{"compound": "Sr2USe4", "space_group": "Pbam", "method": "r2SCAN+rVV10", "heat of formation [eV atom⁻¹]": -2.02}
{"compound": "Ba4GeAt4", "space_group": "C2/m", "method": "r2SCAN+rVV10", "heat of formation [eV atom⁻¹]": -1.47}
{"compound": "CdPtF6", "space_group": "P-31c", "method": "r2SCAN meta-GGA", "heat of formation [eV atom⁻¹]": -1.92}
{"compound": "Ca4AgAuN", "space_group": "Cmcm", "method": "r2SCAN meta-GGA", "heat of formation [eV atom⁻¹]": -0.66}
{"compound": "Co2AsTe2", "space_group": "P63/mmc", "method": "r2SCAN+rVV10", "heat of formation [eV atom⁻¹]": -0.17}
{"compound": "MgCoRuO6", "space_group": "P-31c", "method": "r2SCAN+U", "heat of formation [eV atom⁻¹]": -1.39}
{"compound": "TiNb2Ir", "space_group": "Ama2", "method": "r2SCAN meta-GGA", "heat of formation [eV atom⁻¹]": -0.56}
{"compound": "SrAg2Sn2", "space_group": "C2/m", "method": "r2SCAN meta-GGA", "heat of formation [eV atom⁻¹]": -0.38}
{"compound": "Rb2KUBr6", "space_group": "C2/m", "method": "r2SCAN+U", "heat of formation [eV atom⁻¹]": -1.93}
{"compound": "Y11Mg9Zn4", "space_group": "Cmmm", "method": "r2SCAN meta-GGA", "heat of formation [eV atom⁻¹]": -0.19}
{"compound": "C9H15N9OZn", "space_group": "Cc", "method": "r2SCAN+rVV10", "heat of formation [eV atom⁻¹]": -0.13}
{"compound": "NiRhZn3", "space_group": "Cmcm", "method": "r2SCAN meta-GGA", "heat of formation [eV atom⁻¹]": -0.31}
{"compound": "V2MoAu", "space_group": "P4/nmm", "method": "r2SCAN meta-GGA", "heat of formation [eV atom⁻¹]": -0.10}
{"compound": "Ag3TeS4", "space_group": "I-42m", "method": "r2SCAN+rVV10", "heat of formation [eV atom⁻¹]": 0.06}
{"compound": "CuInNpSe3", "space_group": "Cmcm", "method": "r2SCAN+rVV10", "heat of formation [eV atom⁻¹]": -0.98}
{"compound": "C32H28CuN4O8", "space_group": "P-1", "method": "r2SCAN+rVV10", "heat of formation [eV atom⁻¹]": -0.21}